Computed values

LaRhPt2 (R-3m, #166) was studied in r²SCAN, where its formation energy from the elements equals -0.89 eV per atom.

Within HSE06+D3, BaCdOTe (P63mc, #186) is found to have a formation energy from the elements of -1.69 eV per atom.

BaY2MgO5 (Pnma) was studied in r2SCAN+rVV10, where its formation energy from the elements equals -3.50 eV per atom.

Within r²SCAN, Pb3TiO6 (C2/m, #12) is found to have a formation energy from the elements of -1.76 eV per atom.

Within r2SCAN+rVV10, Al2SbP (I-42d, #122) is found to have a formation energy from the elements of -0.45 eV per atom.

Ag3AsS4 (I-42m, #121) was studied in r²SCAN, where its formation energy from the elements equals -0.14 eV per atom.

Within r2SCAN+rVV10, Lu2In (P63/mmc, #194) is found to have a formation energy from the elements of -0.42 eV per atom.

Sr3Ga2O6 (I4/mmm, #139) was studied in r²SCAN, where its formation energy from the elements equals -2.65 eV per atom.